Computed values

Rb2PdF6 (Fm-3m, No. 225) | r2SCAN | formation energy: -2.34 eV per atom
RbNiRhBr6 (P312) | r2SCAN+U+rVV10 | electrons per atom (filled shells, Br 4p): 5.4 | band centre from the valence band top (filled shells, Br 4p): -2.23 eV
SrGe2F6 (C2/c, No. 15) | r2SCAN | elastic constant (C46): -1.6 GPa
BaSrSnGe (Amm2, No. 38) | r2SCAN | quadrupole coupling size (Ge): 59.5 MHz | highest NQR line (Ge): 9.75 MHz
NbNi6Ga (P4/mmm, No. 123) | r2SCAN | states at the Fermi level: 0.18 per eV per atom
Lu4AsS3 (I4/mmm, No. 139) | r2SCAN | band centre from the Fermi level (filled shells, As 4p): -4.02 eV | electrons per atom (filled shells, S 3p): 4.6 | band centre from the Fermi level (filled shells, S 3p): -5.97 eV
KCu2H3P2O8F2 (C2/m, No. 12) | r2SCAN+U | field gradient Vzz (K): -2.12 ×10²¹ V/m² | field gradient's asymmetry (K): 0.61 | quadrupole coupling size (K): 3.10 MHz | highest NQR line (K): 1.64 MHz | field gradient Vzz (Cu): -20.9 ×10²¹ V/m² | field gradient's asymmetry (Cu): 0.21
Ti5Mn2Ga (I4/mmm, No. 139) | r2SCAN | states at the Fermi level: 0.65 per eV per atom
Ni3CoSe2S2 (Cmm2) | r2SCAN | nearest neighbours (Ni–S): 2.17 Å | nearest neighbours (Co–S): 2.18 Å | nearest neighbours (Co–Se): 2.32 Å
Sr2BiIrO6 (R-3, No. 148) | r2SCAN | gap slope with pressure: 3.5 meV/GPa | calculated gap slope with log volume: -0.46 eV | calculated least direct gap slope with log volume: -0.90 eV | log moment slope with log volume: 0.61 | hydrostatic bulk modulus: 131 GPa
Ag2ScTe3 (C2/m) | r2SCAN+rVV10 | formation energy: -0.59 eV per atom
V5Mo2Cr (Pbam, No. 55) | r2SCAN | states at the Fermi level: 0.72 per eV per atom
K6OTe2 (P-3m1) | r2SCAN with spin–orbit coupling | valence spin splitting: 0.00 meV | valence spin splitting coefficient α: 0.00 eV Å | conduction spin splitting: 0.00 meV | conduction spin splitting coefficient α: 0.00 eV Å
K3EuV2O8 (P21/m, No. 11) | r2SCAN | magnetisation: 0.32 T
BaMg9Al2 (I41/amd, No. 141) | r2SCAN | nearest neighbours (Mg–Al): 2.93 Å | nearest neighbours (Ba–Mg): 3.79 Å
VSiAs (P4/nmm, No. 129) | r2SCAN | electrons per atom (filled shells, As 4p): 3.5 | band centre from the Fermi level (filled shells, As 4p): -3.90 eV
Rb2Au2ZrSe4 (C222, No. 21) | r2SCAN with spin–orbit coupling | r2SCAN gap with the coupling: 1.28 eV
RbInNpCl6 (P42nm, No. 102) | r2SCAN+rVV10 | calculated band gap: 1.35 eV
Mo4MnSi3 (I4/mcm) | r2SCAN | log moment slope with log volume: 1.85 | hydrostatic bulk modulus: 228 GPa
TiRhAuZn (P4mm, No. 99) | r2SCAN | interband ε2 (3 eV): 18 | interband ε2 (5 eV): 9.1
Fe2Rh3Al (Cmmm, No. 65) | r2SCAN | reflectance (450 nm): 54 % | reflectance (550 nm): 54 % | reflectance (633 nm): 55 % | reflectance (650 nm): 55 %
NaCuZrTe3 (Pnma) | r2SCAN+rVV10 | nearest neighbours (Cu–Te): 2.61 Å | nearest neighbours (Zr–Te): 2.81 Å | nearest neighbours (Na–Te): 3.18 Å
C6H13O3PSe (Cc, No. 9) | HSE06 | calculated band gap: 5.45 eV
K3Tl2RhO6 (C2/m) | r2SCAN | distance to the next valence band: 0.00 eV